{"compound": "Mg segregated at the Σ7 (21-30)[0001] symmetric tilt grain boundary in hcp Ru", "system": "1 solute atom per 0.61 nm²", "method": "r2SCAN meta-GGA", "remark": "only its sign was checked against measurements; the host has moments that may be an artifact", "Rice-Wang change in the work of separation per solute atom (negative if embrittling) (solute at its most stable site on either fracture surface) [eV]": -0.67, "change in the work of separation per area (solute at its most stable site on either fracture surface) [J/m²]": -0.18}
{"compound": "Sn at the Cu(111)‖3C-SiC(111) coincidence interface, SiC being Si-terminated", "system": "one solute per 0.72 nm² of interface, lattice-matched at 13:9 surface cells with a 13.9° twist, mismatch strain of -1.4% and -1.4% taken up by SiC", "method": "DFT (PBEsol)", "remark": "the same calculation in r2SCAN missed its lab check; an idealized interface, with no sites tried inside the SiC; the conductor would break within itself first; includes a transfer of charge that parted faces wouldn't have", "Rice-Wang change in the work of separation per solute atom (negative if embrittling) (solute on the SiC fracture surface) [eV]": -1.88}
{"compound": "C at the coincidence interface of Mo(110) with O-terminated α-quartz SiO2(0001)", "system": "one solute atom per 1.19 nm², matched at 17:6 surface cells, rotated by 4.7°, SiO2 strained by -0.9% and -4.3%", "method": "DFT (PBEsol)", "remark": "the same calculation in r2SCAN missed its lab check; an idealized interface, with no sites tried inside the SiO2; the partner has distorted; the conductor would break within itself first; the fracture surfaces are metastable; the bare oxygen-rich face may have a lower form", "Rice-Wang change in the work of separation per solute atom (negative if embrittling) (solute on the Mo fracture surface) [eV]": -0.42}
{"compound": "C interstitial at the Σ3 (112)[1-10] symmetric tilt grain boundary in CsCl-type NiAl", "system": "1 solute atom per 0.80 nm²", "method": "RPBE", "remark": "not checked against measurements", "Rice-Wang change in the work of separation per solute atom (negative if embrittling) (solute at its most stable site on either fracture surface) [eV]": -0.26}
{"compound": "Cl_Si at the (110) twin boundary of MnP-type NiSi", "system": "1 solute atom per 0.68 nm²", "method": "r2SCAN meta-GGA", "remark": "not checked against measurements; the fracture surfaces are metastable", "Rice-Wang change in the work of separation per solute atom (negative if embrittling) (solute at its most stable site on either fracture surface) [eV]": -3.75, "change in the work of separation per area (solute at its most stable site on either fracture surface) [J/m²]": -0.88, "free-surface segregation energy from a substitutional site in bulk NiSi (negative if bound) (solute at its most stable site on either fracture surface) [eV]": -4.23}
{"compound": "Cl substituting for Si at the coincidence interface of Si-terminated CoSi2(111) with β-Si3N4(0001)", "system": "one solute atom per 0.49 nm², matched at 4:1 surface cells, rotated by 0°, Si3N4 strained by -1.2% and -1.2%", "method": "RPBE", "remark": "the same calculation in r2SCAN missed its lab check; an idealized interface, with no sites tried inside the Si3N4; the fracture surfaces are metastable", "Rice-Wang change in the work of separation per solute atom (negative if embrittling) (solute on the CoSi2 fracture surface) [eV]": -2.71}
{"compound": "substitutional S on the Al sublattice at the L12 Al3Sc Σ11[1-10](113) STGB", "system": "1 solute atom per 1.11 nm²", "method": "RPBE", "remark": "not checked against measurements", "Rice-Wang change in the work of separation per solute atom (negative if embrittling) (solute at its most stable site on either fracture surface) [eV]": -1.35}
{"compound": "P_W at the (211) twin boundary in C11b WSi2", "system": "1 solute atom per 0.85 nm²", "method": "DFT (PBEsol)", "remark": "not checked against measurements", "Rice-Wang change in the work of separation per solute atom (negative if embrittling) (solute at its most stable site on either fracture surface) [eV]": -2.48}
{"compound": "C segregant at the Ta-terminated Mo(110)/WC-type TaN(0001) coincidence interface", "system": "one solute per 1.05 nm² of interface, lattice-matched at 15:14 surface cells with a 0.4° twist, mismatch strain of 1.4% and -0.7% taken up by TaN", "method": "RPBE", "remark": "the same calculation in r2SCAN missed its lab check; an idealized interface, with no sites tried inside the TaN", "Rice-Wang change in the work of separation per solute atom (negative if embrittling) (solute on the Mo fracture surface) [eV]": 0.53}
{"compound": "O at the coincidence interface of Mo(110) with Ti-terminated TiN(111)", "system": "one solute atom per 0.98 nm², matched at 14:13 surface cells, rotated by 0.8°, TiN strained by 0.2% and -2.7%", "method": "RPBE", "remark": "the same calculation in r2SCAN missed its lab check; an idealized interface, with no sites tried inside the TiN", "Rice-Wang change in the work of separation per solute atom (negative if embrittling) (solute on the Mo fracture surface) [eV]": -1.10}
{"compound": "interstitial C at the coincidence interface of tetragonal MoSi2(110) with Ti(0001)", "system": "solute coverage 1 atom per 0.71 nm², 4:9 coincidence cell, 0.1° rotation, Ti strained 2.8% and 2.5%", "method": "r2SCAN meta-GGA", "remark": "this method missed its lab check; an idealized interface, with no sites tried inside the Ti; the conductor would break within itself first", "Rice-Wang change in the work of separation per solute atom (negative if embrittling) (solute on the Ti fracture surface) [eV]": 0.04, "change in the work of separation per area (solute on the Ti fracture surface) [J/m²]": 0.01}
{"compound": "S solute atom at the [1-10]-axis Σ3 symmetric tilt CSL boundary on the (112) plane of bcc Mo", "system": "1 solute atom per 0.73 nm²", "method": "r2SCAN meta-GGA", "remark": "only its sign was checked against measurements", "Rice-Wang change in the work of separation per solute atom (negative if embrittling) (solute left where the cleavage finds it) [eV]": -3.16, "change in the work of separation per area (solute left where the cleavage finds it) [J/m²]": -0.69}
{"compound": "interstitial N at the metastable form of the Σ5 (310)[001] symmetric tilt grain boundary in θ-CuAl2", "system": "1 solute atom per 0.91 nm²", "method": "r2SCAN meta-GGA", "remark": "not checked against measurements; a lower structure may exist", "Rice-Wang change in the work of separation per solute atom (negative if embrittling) (solute at its most stable site on either fracture surface) [eV]": 0.01, "change in the work of separation per area (solute at its most stable site on either fracture surface) [J/m²]": 0.00, "free-surface segregation energy from an interstitial site in bulk CuAl2 (negative if bound) (solute at its most stable site on either fracture surface) [eV]": -0.51}
{"compound": "Ti-site Al at the (131) twin boundary in the C54 phase of TiSi2", "system": "A = 0.73 nm² per solute, unit cell set with c > b > a", "method": "RPBE", "remark": "not checked against measurements", "Rice-Wang change in the work of separation per solute atom (negative if embrittling) (solute at its most stable site on either fracture surface) [eV]": -1.44}
{"compound": "Ta at the Cu(111)/TiN(111) coincidence interface with Ti-terminated TiN", "system": "one solute per 0.66 nm² of interface, lattice-matched at 4:3 surface cells with a 30° twist, mismatch strain of -2.4% and -2.4% taken up by TiN", "method": "r2SCAN meta-GGA", "remark": "this method missed its lab check; an idealized interface, with no sites tried inside the TiN; the conductor would break within itself first", "Rice-Wang change in the work of separation per solute atom (negative if embrittling) (solute on the TiN fracture surface) [eV]": 1.38, "change in the work of separation per area (solute on the TiN fracture surface) [J/m²]": 0.33}
{"compound": "cadmium at the Σ9 (221)[1-10] symmetric tilt grain boundary in fcc aluminum", "system": "1 solute atom per 0.96 nm²", "method": "r2SCAN meta-GGA", "remark": "only its sign was checked against measurements", "Rice-Wang change in the work of separation per solute atom (negative if embrittling) (solute at its most stable site on either fracture surface) [eV]": -0.59, "change in the work of separation per area (solute at its most stable site on either fracture surface) [J/m²]": -0.10}
{"compound": "interstitial B at the coincidence interface of NiAl(110) with Si-terminated 3C-SiC(111)", "system": "one solute atom per 1.16 nm², matched at 10:14 surface cells, rotated by 10.9°, SiC strained by 1.4% and -0.6%", "method": "RPBE", "remark": "the same calculation in r2SCAN missed its lab check; an idealized interface, with no sites tried inside the SiC; a lower, rearranged form isn't counted; includes a transfer of charge that parted faces wouldn't have", "Rice-Wang change in the work of separation per solute atom (negative if embrittling) (solute on the SiC fracture surface) [eV]": -0.84}
{"compound": "interstitial B in the Σ9 (221)[1-10] symmetric tilt GB of CsCl-structure RuAl", "system": "1 solute atom per 0.80 nm²", "method": "RPBE", "remark": "not checked against measurements", "Rice-Wang change in the work of separation per solute atom (negative if embrittling) (solute at its most stable site on either fracture surface) [eV]": -0.21}
{"compound": "interstitial N at the coincidence interface of Al3Sc(111) with N-terminated TiN(111)", "system": "one solute atom per 0.87 nm², matched at 1:4 surface cells, rotated by 0°, TiN strained by -3.4% and -3.4%", "method": "r2SCAN meta-GGA", "remark": "this method missed its lab check; an idealized interface, with no sites tried inside the TiN; the conductor would break within itself first", "Rice-Wang change in the work of separation per solute atom (negative if embrittling) (solute on the TiN fracture surface) [eV]": 1.12, "change in the work of separation per area (solute on the TiN fracture surface) [J/m²]": 0.21}
{"compound": "Si segregant at the Σ11 (113)[1-10] STGB in fcc Cu", "system": "1 solute atom per 0.85 nm²", "method": "RPBE", "remark": "only its sign in r2SCAN was checked against measurements", "Rice-Wang change in the work of separation per solute atom (negative if embrittling) (solute at its most stable site on either fracture surface) [eV]": -0.25}
{"compound": "zinc at the coincidence interface joining Ru(0001) to bcc Ta(110)", "system": "solute coverage 1 atom per 0.76 nm², 6:5 coincidence cell, 19.5° rotation, Ta strained 0.2% and -1.8%", "method": "r2SCAN meta-GGA", "remark": "this method missed its lab check; an idealized interface, with no sites tried inside the Ta; the conductor would break within itself first", "Rice-Wang change in the work of separation per solute atom (negative if embrittling) (solute on the Ru fracture surface) [eV]": -0.92, "change in the work of separation per area (solute on the Ru fracture surface) [J/m²]": -0.19}
{"compound": "Ag at the coincidence interface of Cu(111) with Ti(0001)", "system": "one solute atom per 0.66 nm², matched at 4:3 surface cells, rotated by 30°, Ti strained by -0.6% and -0.6%", "method": "RPBE", "remark": "the same calculation in r2SCAN missed its lab check; an idealized interface, with no sites tried inside the Ti; the conductor would break within itself first", "Rice-Wang change in the work of separation per solute atom (negative if embrittling) (solute on the Ti fracture surface) [eV]": -0.75}
{"compound": "H at the Mo(110)/Si-terminated 3C-SiC(111) coincidence interface", "system": "one solute per 0.84 nm² of interface, lattice-matched at 6:5 surface cells with a 19.5° twist, mismatch strain of 2.3% and 0.2% taken up by SiC", "method": "r2SCAN meta-GGA", "remark": "this method missed its lab check; an idealized interface, with no sites tried inside the SiC", "Rice-Wang change in the work of separation per solute atom (negative if embrittling) (solute on the Mo fracture surface) [eV]": -0.75, "change in the work of separation per area (solute on the Mo fracture surface) [J/m²]": -0.14}
{"compound": "C substituting for Si at the coincidence interface of tetragonal MoSi2(110) with Ti-terminated TiN(111)", "system": "one solute per 0.71 nm² of interface, lattice-matched at 4:9 surface cells with a 0.1° twist, mismatch strain of 0.9% and 0.6% taken up by TiN", "method": "r2SCAN meta-GGA", "remark": "this method missed its lab check; an idealized interface, with no sites tried inside the TiN; the conductor would break within itself first", "Rice-Wang change in the work of separation per solute atom (negative if embrittling) (solute on the MoSi2 fracture surface) [eV]": 0.46, "change in the work of separation per area (solute on the MoSi2 fracture surface) [J/m²]": 0.10}
{"compound": "P segregant at the N-terminated Rh(111)/WC-type TaN(0001) coincidence interface", "system": "one solute per 1.00 nm² of interface, lattice-matched at 16:13 surface cells with a 13.9° twist, mismatch strain of 1.5% and 1.5% taken up by TaN", "method": "r2SCAN meta-GGA", "remark": "this method missed its lab check; an idealized interface, with no sites tried inside the TaN; the host has moments that may be an artifact; the fracture surfaces are metastable", "Rice-Wang change in the work of separation per solute atom (negative if embrittling) (solute on the Rh fracture surface) [eV]": -0.96, "change in the work of separation per area (solute on the Rh fracture surface) [J/m²]": -0.15}
{"compound": "manganese at the Σ9 (114)[1-10] symmetric tilt grain boundary in fcc iridium", "system": "1 solute atom per 1.25 nm²", "method": "DFT (PBEsol)", "remark": "only its sign in r2SCAN was checked against measurements; the parted cell's thin grains changed as it relaxed", "Rice-Wang change in the work of separation per solute atom (negative if embrittling) (solute left where the cleavage finds it) [eV]": 0.24}
{"compound": "interstitial N at the metastable form of the coincidence interface of Al-terminated θ-CuAl2(001) with Ta-terminated WC-type TaN(0001)", "system": "one solute atom per 1.08 nm², matched at 3:15 surface cells, rotated by 15°, TaN strained by 0.1% and -3.7%", "method": "DFT (PBEsol)", "remark": "the same calculation in r2SCAN missed its lab check; an idealized interface, with no sites tried inside the TaN; the clean interface may be only metastable; the conductor would break within itself first; the fracture surfaces are metastable", "Rice-Wang change in the work of separation per solute atom (negative if embrittling) (solute on the CuAl2 fracture surface) [eV]": 0.23}
{"compound": "chlorine on Si sites in the tetragonal MoSi2(110) / Ta-terminated WC-type TaN(0001) coincidence interface", "system": "one solute per 0.71 nm² of interface, lattice-matched at 4:9 surface cells with a 0.1° twist, mismatch strain of 2.8% and 2.5% taken up by TaN", "method": "r2SCAN meta-GGA", "remark": "this method missed its lab check; an idealized interface, with no sites tried inside the TaN; the host has moments that may be an artifact; the conductor would break within itself first", "Rice-Wang change in the work of separation per solute atom (negative if embrittling) (solute on the TaN fracture surface) [eV]": -5.18, "change in the work of separation per area (solute on the TaN fracture surface) [J/m²]": -1.17}
{"compound": "S substituting for Si at the coincidence interface of B20 CoSi(001) with Ta-terminated WC-type TaN(0001)", "system": "one solute per 1.54 nm² of interface, lattice-matched at 8:21 surface cells with a 0° twist, mismatch strain of -0.5% and -1.5% taken up by TaN", "method": "r2SCAN meta-GGA", "remark": "this method missed its lab check; an idealized interface, with no sites tried inside the TaN; the host has moments that may be an artifact; the interface was relaxed in a higher electronic state; the conductor would break within itself first", "Rice-Wang change in the work of separation per solute atom (negative if embrittling) (solute on the TaN fracture surface) [eV]": -2.14, "change in the work of separation per area (solute on the TaN fracture surface) [J/m²]": -0.22}
{"compound": "O at the Ru(0001)/Si-terminated 3C-SiC(111) coincidence interface", "system": "one solute per 0.76 nm² of interface, lattice-matched at 4:3 surface cells with a 30° twist, mismatch strain of 1.4% and 1.4% taken up by SiC", "method": "RPBE", "remark": "the same calculation in r2SCAN missed its lab check; an idealized interface, with no sites tried inside the SiC; includes a transfer of charge that parted faces wouldn't have", "Rice-Wang change in the work of separation per solute atom (negative if embrittling) (solute on the SiC fracture surface) [eV]": -2.45}
{"compound": "H segregant at the O-terminated Cu(111)/SiO2(0001) coincidence interface (SiO2 as α-quartz)", "system": "one solute per 0.66 nm² of interface, lattice-matched at 4:1 surface cells with a 0° twist, mismatch strain of 2.8% and 2.8% taken up by SiO2", "method": "RPBE", "remark": "the same calculation in r2SCAN missed its lab check; an idealized interface, with no sites tried inside the SiO2; the conductor would break within itself first; the bare oxygen-rich face may have a lower form", "Rice-Wang change in the work of separation per solute atom (negative if embrittling) (solute on the Cu fracture surface) [eV]": 0.07}
{"compound": "interstitial N at the coincidence interface of C54 TiSi2(001) with Ru(0001)", "system": "one solute atom per 0.79 nm², matched at 1:3 surface cells, rotated by 29.9°, Ru strained by 2% and 1.4%, with a the shortest axis and c the longest", "method": "RPBE", "remark": "the same calculation in r2SCAN missed its lab check; an idealized interface, with no sites tried inside the Ru; the conductor would break within itself first", "Rice-Wang change in the work of separation per solute atom (negative if embrittling) (solute on the Ru fracture surface) [eV]": -1.61}